When HfGeS4 (Cmc2_1, orthorhombic) is calculated with r²SCAN+rVV10, the shear modulus G is 23.6 GPa, the E is 57.3 GPa, the Poisson's coefficient ν is 0.21, the ρ_calc is 4.86 g/cm3, the bulk modulus under hydrostatic loading is 27.8 GPa and the universal elastic anisotropy (A_U) is 1.9.
When La2Rh3IrP4 (P-4m2, tetragonal) is calculated with DFT-r2SCAN, the single-crystal elastic constant C11 is 253 GPa, the single-crystal elastic constant C12 is 108 GPa, the single-crystal elastic constant C13 is 130 GPa, the single-crystal elastic constant C33 is 258 GPa, the single-crystal elastic constant C44 is 93.8 GPa and the single-crystal elastic constant C66 is 72.2 GPa.
When Na4Dy3ScTe8 (R-3m, rhombohedral) is calculated with r²SCAN+rVV10, the shortest Sc–Te bond length is 2.98 Å, the shortest Dy–Te bond length is 3.06 Å and the shortest Na–Te bond length is 3.18 Å.
We ran r²SCAN + spin-orbit coupling on Tl2GaAlS4 (I-4, tetragonal) and found that its VB spin splitting is 0.00 meV and its conduction band spin-splitting energy is 550 meV.